[PET-OMAD-S (machine-learned potential)] orthorhombic Sr2Pt5Zn5 [Amm2]: softest optical mode frequency at q = 0 (negative if unstable) = 54.94 1/cm